MACE-MPA-0 (machine-learned potential) gives orthorhombic AgGeNO in Pmc21, #26 an elastic Debye temperature of 334.9 K.

DFT (PBEsol) gives monoclinic Ca-Pd-Li-Zn compound Ca4Pd4LiZn in C2/m, #12 an elastic Debye temperature of 279.1 K.

DFT (r2SCAN) predicts that monoclinic CaIn2S3O in Cm, #8 has an elastic Debye temperature of 331.2 K.

DFT (PBEsol) predicts that ZrV3C2N2 in Pmmm has an elastic Debye temperature of 836.8 K.

MACE-MPA-0 (machine-learned potential) gives tetragonal Zr-Sc-Au compound Zr3ScAu4 in I4mm, #107 an elastic Debye temperature of 228.4 K.

SevenNet-0 (machine-learned potential) predicts that KAgZn3SO3 in Cm has an elastic Debye temperature of 269.3 K.

DFT (PBEsol) gives orthorhombic magnesium yttrium gallium oxide MgYGaO4 in Imma, #74 an elastic Debye temperature of 564.5 K.

DFT (PBEsol) gives monoclinic magnesium tin zinc telluride MgSnZn2Te4 in C2/m, #12 an elastic Debye temperature of 230.4 K.

DFT (PBEsol) gives rhombohedral Ca4As2HBr in R-3m, #166 an elastic Debye temperature of 264.4 K.

DFT (PBEsol) gives orthorhombic tungsten vanadium boride W2VB4 in Immm, #71 an elastic Debye temperature of 669.8 K.

DFT (PBEsol) gives tetragonal calcium sulfide CaS2 in I4/mcm, #140 an elastic Debye temperature of 445.4 K.

GFN1-xTB (tight binding) predicts that orthorhombic In5NP3As in Imm2, #44 has an elastic Debye temperature of 231.3 K.

PET-OMat-S (machine-learned potential) predicts that orthorhombic La-Ag-Pt-Al compound LaAgPt2Al2 in Cccm, #66 has an elastic Debye temperature of 289.5 K.

SevenNet-0 (machine-learned potential) gives monoclinic gallium aluminum selenide GaAlSe3 in Cc, #9 an elastic Debye temperature of 216.3 K.

DFT (PBEsol) gives tetragonal sodium thallium niobium selenide NaTl2NbSe4 in I-42m, #121 an elastic Debye temperature of 113.4 K.

DFT (PBEsol) predicts that orthorhombic Ta-W-Al compound Ta4W3Al in Pmmm, #47 has an elastic Debye temperature of 280.8 K.

PBEsol+SOC predicts that monoclinic K2H2Se in C2/c, #15 has an elastic Debye temperature of 206.1 K.

DFT (PBEsol) gives ZrTiMoLi in F-43m an elastic Debye temperature of 333.4 K.

CAM-B3LYP predicts that Rb2AuI in Cmcm has an elastic Debye temperature of 99.48 K.

hybrid DFT (HSE06) gives NaPt2Se3 in R-3m an elastic Debye temperature of 159.4 K.

DFT (PBEsol) gives trigonal magnesium thallium bismuth chloride MgTlBiCl6 in P312, #149 an elastic Debye temperature of 138.7 K.

DFT (PBEsol) gives monoclinic potassium thallium indium bromide KTl2InBr4 in P2/m, #10 an elastic Debye temperature of 119.9 K.

BEEF-vdW predicts that TaPd in P4/mmm has an elastic Debye temperature of 291.8 K.

GAM gives rhombohedral rubidium gold fluoride Rb2AuF in R-3m, #166 an elastic Debye temperature of 127.7 K.